Simulation summary

Formula & Method & Remark & Valence offset (film less substrate) [eV] & Conduction offset (film less substrate) [eV] \\
\hline
cubic CuI(110)/tetragonal TeO2(101) heterointerface & r2SCAN+rVV10 with HSE06 band edges & - & 2.25 & 0.676 \\
P-3m1 MgI2(0001) on P-31m PbSb2O6(10-11) & r2SCAN+rVV10 with HSE06 band edges & - & 0.349 & 1.27 \\
cubic PbTiO3(110)/rhombohedral RbLaO2(10-14) heterointerface & r2SCAN+rVV10 with HSE06 band edges & - & -0.303 & -2.34 \\
Fm-3m SrS(100) on F-43m NbRuSb(110), fit 2 & r2SCAN+rVV10 with HSE06 band edges & - & -1.94 & 0.481 \\
fluorite CaF2(110)/cubic InAs(110) heterointerface & r2SCAN+rVV10 with HSE06 band edges & - & -4.76 & 4.44 \\
antifluorite Na2O(111)/orthorhombic SrGd2O4(100) heterointerface, lattice match 2 & r2SCAN+rVV10 with HSE06 band edges & 4f levels left out & -0.280 & -1.78 \\
cubic Li2Te(111)/trigonal CaI2(0001) heterointerface, lattice match 2 & r2SCAN+rVV10 with HSE06 band edges & - & 2.57 & 1.21 \\
tetragonal CdSnP2(110)/mullite-type Bi2Al4O9(100) heterointerface & r2SCAN+rVV10 with HSE06 band edges & - & 1.65 & -1.01 \\